{"formula": "Si(100)-2×1 fully covered by Br-Si-Si-Br dimers", "case": "one impact of a neutral 25 eV Ar atom, incident along the normal, aimed at a point 0.1 Å from the highest atom, which is Br, on a line that passes 0.10 Å from Br 2.1 Å above the top and 0.70 Å from Si at the top, slab at 0 K, depths below the host's highest atom, negative above it", "xc": "r²SCAN molecular dynamics", "remark": "one trajectory, not a mean", "distance between the projectile and the closest atom at time 48.8 fs [Å]": 3.45}
{"formula": "bare (-111)-oriented monoclinic HfO2 surface", "case": "one impact of a neutral 50 eV Ar atom, incident along the normal, aimed at a point 0.1 Å from the middle of the widest gap between the top atoms, on a line that passes 0.30 Å from O 2.0 Å below the top and 1.78 Å from Hf 1.5 Å below the top, slab at 0 K, depths below the host's highest atom, negative above it", "xc": "r²SCAN molecular dynamics", "remark": "one trajectory, not a mean", "distance between the projectile and the closest atom at time 0.8 fs [Å]": 3.46, "distance between the projectile and the closest atom at time 5 fs [Å]": 3.01, "distance between the projectile and the closest atom at time 9.2 fs [Å]": 2.64, "distance between the projectile and the closest atom at time 13.4 fs [Å]": 2.41, "distance between the projectile and the closest atom at time 17.7 fs [Å]": 1.99, "distance between the projectile and the closest atom at time 22.5 fs [Å]": 1.49}
{"formula": "(0001)-oriented graphite", "case": "one impact of a neutral 5 eV Ar atom, incident at 60° from the normal, on a line that passes 1.38 Å from C at the top and 1.31 Å from C at the top, slab at 0 K, depths below the host's highest atom, negative above it", "xc": "r²SCAN molecular dynamics", "remark": "one trajectory, not a mean", "distance between the projectile and the closest atom at time 1.3 fs [Å]": 3.51, "distance between the projectile and the closest atom at time 15.6 fs [Å]": 3.19, "distance between the projectile and the closest atom at time 28.6 fs [Å]": 2.83, "distance between the projectile and the closest atom at time 41.6 fs [Å]": 2.56, "distance between the projectile and the closest atom at time 57.2 fs [Å]": 2.52, "distance between the projectile and the closest atom at time 72.8 fs [Å]": 2.59}
{"formula": "Pt(111) without adsorbates", "case": "one impact of a neutral 6.8 eV Xe atom, incident at 30° from the normal, on a line that passes 1.76 Å from Pt at the top and 1.02 Å from Pt at the top, slab at 0 K, depths below the host's highest atom, negative above it", "xc": "r²SCAN molecular dynamics", "remark": "one trajectory, not a mean", "distance between the projectile and the closest atom at time 1.3 fs [Å]": 4.44, "distance between the projectile and the closest atom at time 24 fs [Å]": 3.79, "distance between the projectile and the closest atom at time 44.4 fs [Å]": 3.22, "distance between the projectile and the closest atom at time 64.9 fs [Å]": 2.70, "distance between the projectile and the closest atom at time 86.5 fs [Å]": 2.28, "distance between the projectile and the closest atom at time 96.5 fs [Å]": 2.23}
{"formula": "bare W(100)", "case": "one impact of a neutral 8 eV He atom, incident along the normal, on a line that passes 0.46 Å from W at the top and 1.80 Å from W 1.5 Å below the top, slab at 0 K, depths below the host's highest atom, negative above it", "xc": "r²SCAN molecular dynamics", "remark": "one trajectory, not a mean", "distance between the projectile and the closest atom at time 20.2 fs [Å]": 2.15, "distance between the projectile and the closest atom at time 23.7 fs [Å]": 2.82, "distance between the projectile and the closest atom at time 27.2 fs [Å]": 3.26, "distance between the projectile and the closest atom at time 30.6 fs [Å]": 3.71}